DFT results

formula, symmetry, system, method, remark, specific surface energy [J m-2]
NaBi2NbO6 (010), P2_1/c, 9.1 Å film, r2SCAN, -, 0.60
triiron aluminide (Fe3Al), I4/mmm, "(100)-oriented surface, 4.0 Å film", r2SCAN, doubtful: it includes the strain energy of another functional's geometry, 2.19
InAl4P3Sb2, R3m, "(11-20) surface, 6.2 Å film", PBEsol, -, 0.71
HgSn3SbAs, P21/m, "(010) surface, 4.1 Å film", MACE-MPA-0 (machine-learned potential), -, 0.20
ThPt2B2C (100), I4/mmm, 5.7 Å film, r2SCAN, -, 2.13
FeCoNi2 (11-20), P-3m1, 3.7 Å film, PET-OMat-S (machine-learned potential), -, 2.40
ordered Cd0.2Hg0.8S0.2Te0.8 (100), Imm2, 4.5 Å film, r2SCAN, -, 0.15
BaLa2Pt (11-20), R-3m, 10.6 Å film, r2SCAN+SOC, -, 0.70
ordered In0.8Ga0.2As0.6Sb0.4 (010), Cm, 4.4 Å film, SOGGA, doubtful: it includes the strain energy of another functional's geometry, 0.42
Sr2Mn3As2O2 (100), I4/mmm, 3.9 Å film, r2SCAN, doubtful, 0.99
CeCoGeH (101), P4/nmm, 10.4 Å film, HISS, doubtful: it includes the strain energy of another functional's geometry, 1.56
NbWMo3 (110), I4mm, 6.7 Å film, HSE06, doubtful: it includes the strain energy of another functional's geometry, 3.39
K2HOBr (100), P2_1/m, 12.6 Å film, HSE06, -, 0.19
Nb2B3 (001), Cmcm, 9.3 Å film, optPBE-vdW, doubtful: it includes the strain energy of another functional's geometry, 3.09
LaCuAuGe2 (100), I-4m2, 6.4 Å film, r2SCAN, -, 1.26
Ca3Al2Si2 (010), Immm, 11.1 Å film, HSE12, doubtful: it includes the strain energy of another functional's geometry, 0.98